According to HSE06, ScPt2Ag in I4/mmm (on the lattice of ScPt2Zn) has a density of states N(E) averaged over approximately EF ± 0.2 eV of 0.239 states/eV per atom and a mean Fermi speed of 8.002 10⁵ m/s.
At the r2SCAN level, W3As4 in I4/mmm shows a density of states N(E) averaged over approximately EF ± 0.2 eV of 0.522 states/eV per atom.